Simulation summary

Rb2MgCdF6 (space group Fm-3m); DFT-PBEsol; Voigt-Reuss-Hill Poisson ratio ν_VRH 0.287; polycrystalline longitudinal sound velocity 4.887 km s⁻¹; isotropic aggregate V_S 2.669 km s⁻¹; Debye temperature from elastic constants 358.4 K
ZrCu4Zn (space group F-43m); DFT (r2SCAN); Voigt-Reuss-Hill Poisson ratio ν_VRH 0.308; polycrystalline longitudinal sound velocity 5.294 km s⁻¹; isotropic aggregate V_S 2.787 km s⁻¹; Debye temperature from elastic constants 389.0 K